Calculated properties

lithium silver aluminum oxide (Li3AgAl4O8) (R-3m)
functional: DFT-HSE06
formation energy: -2.44 eV/atom

intermetallic Ti2VMo2 (R-3m)
functional: DFT-PBEsol
formation energy: -0.08 eV/atom

Ge1 Ni2 Pt3 Si4 (Amm2)
functional: DFT-PBEsol
formation energy: -0.38 eV/atom

HfFeRhTl (F-43m)
functional: DFT-r2SCAN
formation energy: -0.10 eV/atom

scandium gold sulfide (Sc2AuS) (Cmcm)
functional: PET-OMat-S (machine-learned potential)
formation energy: -1.32 eV/atom

calcium zinc nitride (Ca6Zn2N) (Fm-3m)
functional: DFT-HSE06
formation energy: -0.31 eV/atom

Ba1 Se2 Te1 (P4mm)
functional: DFT-HSE06
formation energy: -1.13 eV/atom

Nb4Mn4Ni4Zn3Ga (P-43m)
functional: DFT-PBEsol
formation energy: -0.09 eV/atom